Calculated properties

Task: estimate the PBEsol result for Co5PdNi6 (Cmmm).
Answer: electronic DOS in a window of about ±0.4 eV centered on the Fermi energy 1.150 states/eV per atom, near-EF spin polarization -68.17 %, Voigt–Reuss–Hill shear modulus 111.4 GPa, VRH-averaged elastic modulus E 287.7 GPa, maximum atom-resolved spin moment 1.813 μ_B and Poisson's ratio (Voigt–Reuss–Hill average) 0.291

Q: What does vdW-DF3-opt2 give for a bismuth dopant on an antimony site (Bi_Sb) in PtSbSe (P213) (1 in 16)?
A: The electronic DOS in a window of about ±0.4 eV centered on the Fermi energy is 0.411 states/eV per atom.

Q: What does r2SCAN give for ZrMoGe (Pnma)?
A: The electronic DOS in a window of about ±0.4 eV centered on the Fermi energy is 0.441 states/eV per atom.

Task: estimate the r2SCAN result for the neutral germanium vacancy (V_Ge) (next to 5 Ge, 3 Nb and 2 Ta) in TaNbGe4 (C2/m) (48-atom cell).
Answer: electronic DOS in a window of about ±0.4 eV centered on the Fermi energy 0.364 states/eV per atom